First-principles data

- Al3Np(BO3)4 (space group C2): r²SCAN electron DOS mass mde 14 m_e, Nc at 300 K 1.4e+21 per cm³, ΔE to next CB (same spin) 0.04 eV, spin splitting between the conduction band edges 0.73 eV, hole effective mass 34 m_e, effective hole mass for density of states calculations 17 m_e
- cesium tetrafluoroaluminate (space group I4/mcm): r²SCAN electron DOS mass mde 0.48 m_e, Nc at 300 K 8.4e+18 per cm³, energy offset of the second conduction band from the first 1.42 eV, hole effective mass 21 m_e, effective hole mass for density of states calculations 18 m_e, effective DOS Nv (T = 300 K) 1.9e+21 per cm³
- MnSnTeO6 (space group P-31c): r²SCAN+U electron DOS mass mde 0.33 m_e, Nc at 300 K 4.8e+18 per cm³, ΔE to next CB (same spin) 1.41 eV, hole effective mass 16 m_e, effective hole mass for density of states calculations 20 m_e, effective DOS Nv (T = 300 K) 2.3e+21 per cm³
- Ni(IO3)2 (space group P21): r²SCAN electron DOS mass mde 9.8 m_e, Nc at 300 K 7.7e+20 per cm³, ΔE to next CB (same spin) 0.00 eV, hole effective mass 20 m_e, effective hole mass for density of states calculations 14 m_e, effective DOS Nv (T = 300 K) 1.3e+21 per cm³
- ZnNpF6 (space group Fm-3m): r²SCAN electron DOS mass mde 22 m_e, Nc at 300 K 2.6e+21 per cm³, ΔE to next CB (same spin) 0.00 eV, spin splitting between the conduction band edges 0.25 eV, effective hole mass for density of states calculations 36 m_e, effective DOS Nv (T = 300 K) 5.3e+21 per cm³
- C11H9F3N2O3 (space group P-1): r²SCAN+rVV10 electron DOS mass mde 10 m_e, Nc at 300 K 8e+20 per cm³, energy offset of the second conduction band from the first 0.03 eV, hole effective mass 5.0 m_e, effective hole mass for density of states calculations 5.7 m_e, effective DOS Nv (T = 300 K) 3.4e+20 per cm³
- cesium hexahydroperoxostannate (space group P-3): r²SCAN+rVV10 electron DOS mass mde 3.4 m_e, Nc at 300 K 1.6e+20 per cm³, energy offset of the second conduction band from the first 1.05 eV, hole effective mass 7.9 m_e, effective hole mass for density of states calculations 15 m_e, effective DOS Nv (T = 300 K) 1.5e+21 per cm³
- cobalt phosphoselenide (space group Pbca): r²SCAN electron DOS mass mde 1.6 m_e, Nc at 300 K 5e+19 per cm³, energy offset of the second conduction band from the first 0.10 eV, hole effective mass 0.64 m_e, effective hole mass for density of states calculations 1.6 m_e, effective DOS Nv (T = 300 K) 4.9e+19 per cm³
- Mg5MnS6 (space group C2/m): r²SCAN electron DOS mass mde 3.0 m_e, Nc at 300 K 1.3e+20 per cm³, ΔE to next CB (same spin) 0.01 eV, hole effective mass 2.2 m_e, effective hole mass for density of states calculations 2.8 m_e, effective DOS Nv (T = 300 K) 1.2e+20 per cm³
- Rb2AgVSe4 (space group Fddd): r²SCAN+rVV10 electron DOS mass mde 5.4 m_e, Nc at 300 K 3.2e+20 per cm³, energy offset of the second conduction band from the first 0.00 eV, hole effective mass 1.2 m_e, effective hole mass for density of states calculations 2.2 m_e, effective DOS Nv (T = 300 K) 8.1e+19 per cm³
- FeIn2AlO6 (space group R3): r²SCAN+U electron DOS mass mde 6.0 m_e, Nc at 300 K 3.7e+20 per cm³, ΔE to next CB (same spin) 0.01 eV, hole effective mass 5.1 m_e, effective hole mass for density of states calculations 9.7 m_e, effective DOS Nv (T = 300 K) 7.6e+20 per cm³
- TlAgFe2Cl8 (space group R-3): r²SCAN+U+rVV10 electron DOS mass mde 14 m_e, Nc at 300 K 1.3e+21 per cm³, ΔE to next CB (same spin) 0.00 eV, hole effective mass 14 m_e, effective hole mass for density of states calculations 14 m_e, effective DOS Nv (T = 300 K) 1.3e+21 per cm³